Bi2Sn3Se6 (R-3m); r²SCAN+rVV10; single-layer electron affinity: 4.93 eV; layer thickness between outermost atomic planes: 17.43 Å; lattice strain on going from bulk to free-standing monolayer: -0.2 %; bulk layer spacing d: 20.15 Å; distance of closest approach between atoms of different layers: 3.66 Å